First-principles data

- amorphous indium gallium zinc oxide with an atomic ratio of In:Ga:Zn = 1:4:1, nearest metal to an H on metal at an O vacancy holding two H (charge 0): HSE06 on r2SCAN geometries (remark: such values missed their lab check; a learned potential made the glass) mean absolute ⁷¹Ga quadrupolar coupling constant C_Q over 4 sites where that atom is Ga 23.3 MHz, smallest magnitude of the ⁷¹Ga quadrupole coupling constant C_Q over 4 sites where the metal is Ga 18.8 MHz, ⁷¹Ga nuclear quadrupole coupling constant C_Q (largest absolute value, 4 sites with Ga in that position) 29.3 MHz, 1σ scatter in the magnitude of C_Q(⁷¹Ga) over 4 sites occupied by Ga 4.8 MHz
- amorphous indium gallium zinc oxide with an atomic ratio of In:Ga:Zn = 3:1:1, metal with a share of the trapped electrons at interstitial H (charge -1; with two electrons trapped on metals): LAK on r2SCAN geometries (remark: such values missed their lab check; a learned potential made the glass; most sites may ionize in a larger cell; some sites include a lasting rearrangement of the glass; most sites are probably less stable than at charge +1) mean absolute ⁷¹Ga quadrupolar coupling constant C_Q over 5 sites where that atom is Ga 23.5 MHz, smallest magnitude of the ⁷¹Ga quadrupole coupling constant C_Q over 5 sites where the metal is Ga 11.0 MHz, ⁷¹Ga nuclear quadrupole coupling constant C_Q (largest absolute value, 5 sites with Ga in that position) 40.1 MHz, 1σ scatter in the magnitude of C_Q(⁷¹Ga) over 5 sites occupied by Ga 12.0 MHz
- amorphous indium gallium zinc oxide with an atomic ratio of In:Ga:Zn = 1:2:1, nearest metal to an H on metal at an O vacancy holding one H (charge -1; with two electrons trapped on metals): LAK on r2SCAN geometries (remark: such values missed their lab check; a learned potential made the glass; some sites may ionize in a larger cell; some sites aren't minima in HSE06; some sites include a lasting rearrangement of the glass; most sites are probably less stable than at charge +1) mean absolute ⁷¹Ga quadrupolar coupling constant C_Q over 8 sites where that atom is Ga 22.5 MHz, smallest magnitude of the ⁷¹Ga quadrupole coupling constant C_Q over 8 sites where the metal is Ga 9.7 MHz, ⁷¹Ga nuclear quadrupole coupling constant C_Q (largest absolute value, 8 sites with Ga in that position) 34.2 MHz, 1σ scatter in the magnitude of C_Q(⁷¹Ga) over 8 sites occupied by Ga 7.7 MHz
- Ga-Zn-O in the amorphous phase (Ga:Zn at. ratio 1:2), metal with a share of the trapped electrons at interstitial H (charge -1; with two electrons trapped on metals): HSE06 on r2SCAN geometries (remark: such values missed their lab check; a learned potential made the glass; some sites may ionize in a larger cell; some sites include a lasting rearrangement of the glass; most sites are probably less stable than at charge +1) ⁷¹Ga nuclear quadrupole coupling constant C_Q (largest absolute value, 5 sites with Ga in that position) 26.8 MHz, 1σ scatter in the magnitude of C_Q(⁷¹Ga) over 5 sites occupied by Ga 3.1 MHz